{"formula": "orthorhombic ScCoBC", "sg": "Pmm2", "case": "2 + 2 superlattice", "xc": "GGA-PBEsol", "electronic DOS in a window of about ±0.4 eV centered on the Fermi energy [states/eV per atom]": 0.585}
{"formula": "Nb3Co", "sg": "Pm-3n", "xc": "LDA", "electronic DOS in a window of about ±0.4 eV centered on the Fermi energy [states/eV per atom]": 1.052}
{"formula": "tetragonal CaLaSe₂", "sg": "P4/mmm", "xc": "HSE", "electronic DOS in a window of about ±0.4 eV centered on the Fermi energy [states/eV per atom]": 0.284}
{"formula": "cubic MoNi₃", "sg": "Pm3̄m", "xc": "SCAN+rVV10", "electronic DOS in a window of about ±0.4 eV centered on the Fermi energy [states/eV per atom]": 1.071, "electron spin polarization in an energy window around EF [%]": 54.11, "maximum site-projected spin moment [μB]": 1.084}
{"formula": "HfSeTe", "sg": "P-3m1", "xc": "rev-vdW-DF2", "electronic DOS in a window of about ±0.4 eV centered on the Fermi energy [states/eV per atom]": 0.242}
{"formula": "tetragonal TaSbRh₆", "sg": "P4/mmm", "case": "1 + 1 superlattice", "xc": "HSE", "electronic DOS in a window of about ±0.4 eV centered on the Fermi energy [states/eV per atom]": 0.400, "Hill-averaged shear modulus GH [GPa]": 139.5, "Young's modulus E in the Hill approximation [GPa]": 355.4, "Poisson's ratio (Voigt–Reuss–Hill average)": 0.274, "polycrystalline longitudinal elastic wave velocity vl [km s⁻¹]": 5.846, "transverse elastic wave velocity in the polycrystal [km s⁻¹]": 3.260}
{"formula": "VMoGe4", "sg": "Cmmm", "case": "1 + 1 superlattice", "xc": "r²SCAN", "electronic DOS in a window of about ±0.4 eV centered on the Fermi energy [states/eV per atom]": 0.368}
{"formula": "TaTi", "sg": "P-6m2", "case": "1 + 1 superlattice", "xc": "GGA-PBEsol", "electronic DOS in a window of about ±0.4 eV centered on the Fermi energy [states/eV per atom]": 1.415}
{"formula": "trigonal Ru₃AsP", "sg": "P3m1", "case": "3 + 3 superlattice", "xc": "r²SCAN", "electronic DOS in a window of about ±0.4 eV centered on the Fermi energy [states/eV per atom]": 0.603}
{"formula": "monoclinic WV₂Re₂Al", "sg": "Pm", "case": "2 + 2 superlattice", "xc": "AM05", "electronic DOS in a window of about ±0.4 eV centered on the Fermi energy [states/eV per atom]": 0.612}
{"formula": "AgLaPd2Al2", "sg": "P-3m1", "xc": "N12", "electronic DOS in a window of about ±0.4 eV centered on the Fermi energy [states/eV per atom]": 0.571}
{"formula": "tetragonal ordered Ta₀.₅Nb₀.₅Mo₄", "sg": "P4/m", "case": "1 + 1 superlattice", "xc": "LDA", "electronic DOS in a window of about ±0.4 eV centered on the Fermi energy [states/eV per atom]": 0.547}